Calculated properties

Compound	Symmetry	Case	Method	net magnetic moment μ [μB/atom]
MnAgCuAl	F-43m	-2% biaxial strain in the (001) plane	DFT (r2SCAN)	0.99